Simulation summary

According to r²SCAN+rVV10, an SnS-type monolayer of SnS (at +4% strain along the zigzag axis with the other axis held, relaxed from a polar start) (remark: not checked against measurements) has a distance from 5-fold coordinated tin to the nearest sulfur atom of 2.56 angstrom and a largest Sn-S separation within the 5-atom coordination shell of Sn of 3.36 angstrom.